Formula, Space group, Case, Method, Remark, Result
Au3Mo7PdV, C2/m, (001)-oriented surface, RPBE, -, ΔE_H (RPBE) 0.14 eV; RPBE Ead(CO) -0.78 eV; RPBE adsorption energy difference ΔE_H − ΔE_CO 0.92 eV
Cd2Ni6Sn2Tl, R-3m, (0001)-oriented surface, RPBE, -, ΔE_H (RPBE) -0.67 eV
Mg4Pd5Sb4, R3m, (0001) surface, RPBE, -, ΔE_H (RPBE) 0.14 eV
O3SnZr, R-3, (0001)-oriented surface, RPBE, -, ΔE_H (RPBE) 1.53 eV
As4Ge2PtSn, I-42m, (112)-oriented surface, RPBE, relaxed again to a volume 13% larger than its try's, ΔE_H (RPBE) -0.04 eV
L12 GeNi3, Pm-3m, (111)-oriented surface, RPBE, -, ΔE_H (RPBE) -0.77 eV
LiMgNiZn3, C2, (001) surface, RPBE, -, ΔE_H (RPBE) -0.14 eV
HfN9Sc2Zr6, P-31m, "(11-22)-oriented surface, slab: large", RPBE, -, ΔE_H (RPBE) -0.18 eV
Hf4InSe7Ta12, P4mm, "(001)-oriented surface, slab: large", RPBE, relaxed again to a c axis 29% longer than its try's, ΔE_H (RPBE) 0.10 eV; ΔE_N (RPBE) -1.13 eV; ΔE_H* − ΔE_N* (RPBE) 1.22 eV
CoSnW2, P4/nmm, "(001)-oriented surface, slab: large", RPBE, -, ΔE_H (RPBE) 0.57 eV
NbCoNi14Cu14H16, P4, (001) surface, RPBE, -, ΔE_H (RPBE) -0.10 eV
KMo5S9Se, P-1, "(001)-oriented surface, slab: large", RPBE, -, ΔE_H (RPBE) 0.00 eV; RPBE Ead(OH) 1.18 eV; RPBE adsorption energy difference ΔE_H − ΔE_OH -1.18 eV
Pd5TeTi, P4/mmm, (001)-oriented surface, RPBE, -, ΔE_H (RPBE) -0.08 eV
Ir2SiTe3, P2_1, (001)-oriented surface, RPBE, -, ΔE_H (RPBE) -0.45 eV
PdAsSe, P213, (100) surface, RPBE, -, ΔE_H (RPBE) 0.17 eV
WP2, Cmc21, (010) surface, RPBE, -, ΔE_H (RPBE) -0.25 eV
Mg5Si3, P6_3/m, "(0001)-oriented surface, slab: large", RPBE, -, ΔE_H (RPBE) -0.39 eV
Ge2Pd6S, P-62m, (11-21)-oriented surface, RPBE, -, ΔE_H (RPBE) -0.30 eV
FeCo5Ge3, P63/mcm, (10-10) surface, RPBE, -, ΔE_H (RPBE) -0.43 eV; ΔE_S (RPBE) -1.47 eV; ΔE_H* − ΔE_S* (RPBE) 1.05 eV
CoGa2Li, Fm-3m, "(111)-oriented surface, slab: large", RPBE, -, ΔE_H (RPBE) -0.32 eV; RPBE Ead(CH3) 0.80 eV; RPBE adsorption energy difference ΔE_H − ΔE_CH3 -1.12 eV
Ni6OsPt8Zn, I4/mmm, (111)-oriented surface, RPBE, -, ΔE_H (RPBE) -0.41 eV; RPBE Ead(OH) 0.12 eV; RPBE adsorption energy difference ΔE_H − ΔE_OH -0.53 eV
Al2CuPd, Fm-3m, (110)-oriented surface, RPBE, -, ΔE_H (RPBE) 0.23 eV; RPBE Ead(CO) -0.26 eV; RPBE adsorption energy difference ΔE_H − ΔE_CO 0.49 eV
Cu3Ni12V4Zn, P2_1/m, "(001)-oriented surface, slab: large", RPBE, -, ΔE_H (RPBE) -0.29 eV; ΔE_S (RPBE) -0.90 eV; ΔE_H* − ΔE_S* (RPBE) 0.61 eV
GeLa6Te7, P2_1, (102)-oriented surface, RPBE, -, ΔE_H (RPBE) -0.18 eV
B6Fe7Ni16, F-43m, (111)-oriented surface, RPBE, -, ΔE_H (RPBE) -0.57 eV; RPBE Ead(OH) -0.02 eV; RPBE adsorption energy difference ΔE_H − ΔE_OH -0.55 eV
CuSnTi, P6_3mc, "(10-12)-oriented surface, slab: large", RPBE, -, ΔE_H (RPBE) -0.48 eV
InS4Sb, P2/m, (001)-oriented surface, RPBE, -, ΔE_H (RPBE) 0.05 eV
Co9Fe5NiSi5, Pmn2_1, (010)-oriented surface, RPBE, -, ΔE_H (RPBE) -0.53 eV; RPBE Ead(OH) -0.08 eV; RPBE adsorption energy difference ΔE_H − ΔE_OH -0.45 eV
Lu14Te18Zr, P1, -, RPBE, −0.70 eV and −0.45 eV on other faces, ΔE_H (RPBE) -0.43 eV
Cu4Al3Te7, Cmc21, (100) surface, RPBE, -, ΔE_H (RPBE) 0.16 eV; RPBE Ead(CO) -0.42 eV; RPBE adsorption energy difference ΔE_H − ΔE_CO 0.58 eV
CsCl-type RuSi, -, "(110)-oriented surface, slab: large", RPBE, -, ΔE_H (RPBE) -0.06 eV
FeGe2Mn3, Ibam, (010)-oriented surface, RPBE, -, ΔE_H (RPBE) 0.27 eV; RPBE Ead(OH) -0.23 eV; RPBE adsorption energy difference ΔE_H − ΔE_OH 0.51 eV